First-principles data

NbW₃S₄Te₄ (Pm), selenium dopant on a sulfur site (SeS) (site 2 of 4), 1 in 8
functional: r2SCAN+D3(BJ)
DOS within ~0.4 eV of EF: 0.354 states/eV per atom

NaLiTe (Pnma), (100) surface, 11.4 Å film
functional: HSE
VBM depth below vacuum: 5.88 eV